DFT results

* aqueous SiH2(GeH3)-GeH3 + F⁻ reaction (Si–Ge cleavage, SiGe cluster model), 1 further explicit water, etchant at 1 mol/L, associative path: ωB97M-V/C-PCM//B3LYP-D4 (remark: this method missed its lab check; with so few waters the separated reactants lie too high, so the etchant seems too reactive) Gibbs energy of the reactant complex relative to the separated reactants (25 °C) 31.8 kJ/mol, Gibbs energy of the first transition state relative to the separated reactants (Si-F forms, 25 °C) 27.1 kJ/mol, Gibbs energy of the first intermediate relative to the separated reactants (adduct, 25 °C) -1.5 kJ/mol, Gibbs energy of the second intermediate relative to the separated reactants (with the bond broken and a new group on the center, 25 °C) 21.9 kJ/mol, Gibbs energy of the third intermediate relative to the separated reactants (with the bond broken and a new group on the center, 25 °C) 16.8 kJ/mol, Gibbs energy of the fourth transition state relative to the separated reactants (H transfer, 25 °C) 28.2 kJ/mol
* wz-Al0.75Sc0.25N with Hf and compensating vacancies on 6.25% and 2.08% of the cation lattice sites, respectively, (0001) film at -3% biaxial strain, one quasi-random Al32Sc12Hf3N48 cell, lowest unconstrained path found for polarization reversal in 48 formula units: HSE06 on r2SCAN+rVV10 geometries (remark: not checked against measurements) switching barrier 71.6 meV per formula unit